First-principles data

Q: What does GLLB-SC give for trigonal WSSe (P-3m1)?
A: The effective mass of electrons is 0.51 m_0.

Q: What does PBE give for orthorhombic ordered Sc0.8Al0.2N (Immm) (remark: doubtful: the gap is so narrow that the bands may be inverted)?
A: The effective mass of electrons is 0.26 m_0.

Task: estimate the r2SCAN result for Al4TaNb3O16 (Immm).
Answer: effective mass of electrons 0.95 m_0

Q: What does AM05 give for triclinic Ba2NaAgCu2O4 (P-1)?
A: The effective mass of electrons is 1.07 m_0.

Task: estimate the PBEsol result for monoclinic Hg2CdTe3 (C2) (remark: doubtful).
Answer: effective mass of electrons 0.35 m_0

Q: What does r2SCAN give for orthorhombic Li2Ag2SO (Immm)?
A: The effective mass of electrons is 0.36 m_0.

Task: estimate the LDA result for monoclinic YScInGaN4 (P2/m).
Answer: effective mass of electrons 0.47 m_0

Q: What does PBEsol give for tetragonal InSiGeNbO8 (I-4m2)?
A: The effective mass of electrons is 1.37 m_0.

Task: estimate the r2SCAN result for monoclinic HgMg4ZnS4Se2 (Cm).
Answer: effective mass of electrons 0.24 m_0

Task: estimate the PBEsol result for In2AlGaS6 (R3).
Answer: effective mass of electrons 0.11 m_0

Task: estimate the PBE result for tetragonal Zr2TiSnO8 (I-4m2).
Answer: effective mass of electrons 0.78 m_0

Q: What does WC give for monoclinic Na4TiSnO6 (C2)?
A: The effective mass of electrons is 0.73 m_0.